## BaGa2Se4 (Cccm), Ba vacancy, in the growth that favours it most
r²SCAN+rVV10 with HSE06 band edges results
remark: further charges may be stable
ΔEf(q = 0) with the Fermi energy at the VBM: 2.47 eV
ΔEf(q = -1) with the Fermi energy at the VBM: 2.92 eV
ΔEf(q = -2) with the Fermi energy at the VBM: 3.81 eV